Computed values

Task: estimate the PBEsol result for the (100) surface of SnGe4C in I-4m2 (H-terminated 3.8 Å slab).
Answer: ionization energy 4.0 eV